Simulation summary

Crystal; Space group; Case; Method; Remark; Result
VF2Cl2; P2/c; at 4.5 GPa; rVV10; -; "mean density of states in a window of roughly ±0.2 eV centred on E_F 0.656 states/eV per atom; spin polarization near E_F 100 %; maximum spin magnetic moment on a single atom 0.868 μB"
ordered BaGa0.5Al0.5; R3m, #160; biaxial ε_∥ = +1.5%, (0001) plane; LDA; -; "mean density of states in a window of roughly ±0.2 eV centred on E_F 0.735 states/eV per atom; E_strained − E_unstrained 3.655 meV/atom; average in-plane stress (tensile positive) 0.995 GPa"
cobalt nickel germanide (Co2NiGe2); R3m, #160; -0.8% [11-20] uniaxial strain; AM05; -; mean density of states in a window of roughly ±0.2 eV centred on E_F 0.503 states/eV per atom
Ti2TaMo3 intermetallic; Cmmm, #65; -1% [100] uniaxial strain; HSE06; -; mean density of states in a window of roughly ±0.2 eV centred on E_F 1.195 states/eV per atom
TaCu2Al intermetallic; Fm-3m, #225; -; vdW-DF3-opt2; doubtful; mean density of states in a window of roughly ±0.2 eV centred on E_F 0.579 states/eV per atom
titanium gallium nitride (Ti2GaN); R-3m, #166; -; rev-vdW-DF2; -; "mean density of states in a window of roughly ±0.2 eV centred on E_F 0.434 states/eV per atom; Fermi-surface average of v_F 3.227 10⁵ m/s"
ScIr2Ga intermetallic; Fm-3m, #225; biaxial ε_∥ = -1%, (110) plane; HSE06; -; "mean density of states in a window of roughly ±0.2 eV centred on E_F 0.064 states/eV per atom; E_strained − E_unstrained 4.012 meV/atom; average in-plane stress (tensile positive) -4.410 GPa"
ScZr2; I4/mmm; -; vdW-DF2; -; "mean density of states in a window of roughly ±0.2 eV centred on E_F 1.716 states/eV per atom; Voigt–Reuss–Hill shear modulus 25.79 GPa; E_VRH 69.27 GPa; elastic stiffness coefficient c11 115.4 GPa; elastic stiffness coefficient c12 40.99 GPa; elastic stiffness coefficient c13 63.07 GPa"
Ta4AlW5 intermetallic; P4/mmm, #123; -; r²SCAN+SOC; -; mean density of states in a window of roughly ±0.2 eV centred on E_F 0.659 states/eV per atom
WC-type RuB; -; biaxial ε_∥ = +2.4%, (11-20) plane; LAK; -; "mean density of states in a window of roughly ±0.2 eV centred on E_F 0.284 states/eV per atom; Fermi-surface average of v_F 6.526 10⁵ m/s; E_strained − E_unstrained 23.59 meV/atom; average in-plane stress (tensile positive) 14.83 GPa"
TiIr intermetallic; Pnma, #62; -; HSE06; -; mean density of states in a window of roughly ±0.2 eV centred on E_F 0.704 states/eV per atom
MgZrCuAg; F-43m; -; optB86b-vdW; -; "mean density of states in a window of roughly ±0.2 eV centred on E_F 0.494 states/eV per atom; Fermi-surface average of v_F 4.548 10⁵ m/s"
IrSi2; Pnnm; -; r²SCAN+rVV10; -; mean density of states in a window of roughly ±0.2 eV centred on E_F 0.311 states/eV per atom
W2TiAl intermetallic; P42/mmc, #131; -; HSE06; -; mean density of states in a window of roughly ±0.2 eV centred on E_F 0.722 states/eV per atom
Sc4S; R-3m; at 2 GPa; HSE06; -; mean density of states in a window of roughly ±0.2 eV centred on E_F 0.927 states/eV per atom
yttrium copper manganese germanide (YCuMnGe2); I-4m2, #119; -1.5% [110] uniaxial strain; PBEsol; -; "mean density of states in a window of roughly ±0.2 eV centred on E_F 0.530 states/eV per atom; spin polarization near E_F -24.11 %; maximum spin magnetic moment on a single atom 2.862 μB; E_strained − E_unstrained 1.621 meV/atom; uniaxial stress (+ tensile, − compressive) -2.116 GPa"